Computed values

NiPd2Sb2 (Ibam) / r2SCAN / resistivity × MFP, worst axis: 18.2 ×10⁻¹⁶ Ω m²
CaLa2Ir (R3m) / r2SCAN / magnetization M: 0.0 μB/atom
C10H6N8 (P2_1/c) / r²SCAN+rVV10 / electron effective mass m*: 3.70 mₑ
Ca2ScRh7P3 (I-4m2) / r2SCAN / Bader volume averaged over Ca sites: 12.2 Å3 / Bader volume averaged over Sc sites: 9.6 Å3 / Bader volume averaged over Rh sites: 18.4 Å3 / Bader volume averaged over P sites: 15.7 Å3
V2Os3Si2 (R3m) / r2SCAN / E_f: -0.4 eV/atom
NaLiCa2F6 (R3) / r2SCAN / electron mass m* in the basal (ab) plane: 0.63 mₑ / electron effective mass me* along the c direction: 0.61 mₑ
MgHfZr6 (P4/mmm) / r2SCAN / real permittivity ε′ at 633 nm: -9.5 / imaginary dielectric function ε2(633 nm): 25
Pd5Pt4Ag (P4/mmm) / r2SCAN / unscreened free-carrier plasma energy ħω_p: 5.95 eV / minimum principal-axis bare plasma energy ħω_p,min: 4.71 eV / LSPR quality factor −ε′/ε″ (λ = 633 nm): 1.0 / percentage of solar radiation absorbed by an opaque slab: 23 % / T_vis of a 10 nm film: 21 % / bandwidth of hyperbolic dispersion: 0.00 eV
Y2Pd2In (P4/mbm) / r2SCAN / 5p-projected electron count per In site in the occupied bands: 2.3 / occupied In 5p band center relative to the Fermi level: -2.14 eV
Au4ZnAl (C2/c) / r2SCAN / mean imaginary part of the interband dielectric function from 800 to 2500 nm: 52
K4Nb2Si8O23 (P-1) / r2SCAN / 11 component of the elastic stiffness tensor in Voigt notation: 118 GPa / 12 component of the elastic stiffness tensor in Voigt notation: 8.4 GPa / 13 component of the elastic stiffness tensor in Voigt notation: 30.1 GPa / 22 component of the elastic stiffness tensor in Voigt notation: 104 GPa / 23 component of the elastic stiffness tensor in Voigt notation: 29.6 GPa / 33 component of the elastic stiffness tensor in Voigt notation: 125 GPa
Ta2MoPt (P4/mmm) / r2SCAN / average volume per atom: 17 A^3/atom
Ta6NbW (Cmmm) / r2SCAN / N(EF): 1.15 per eV per atom
Y6C2OS3 (C2/m) / r2SCAN / 3p-projected electron count per S site in the occupied bands: 4.7 / occupied S 3p band center relative to the Fermi level: -4.98 eV
Sr2Pd4AlGe3 (P-4m2) / r2SCAN / E_f: -0.7 eV/atom
SrEuVO2Br2 (I4mm) / r²SCAN+U / DOS effective mass md* of the conduction band: 0.67 mₑ / effective density of states for electrons at T = 300 K: 1.4e+19 per cm³ / separation between the lowest conduction band and the next one of the same spin: 0.23 eV / ΔE from CBM to opposite-spin CBM: 0.24 eV / valence-band hole effective mass: 43 mₑ / hole density-of-states effective mass: 13 mₑ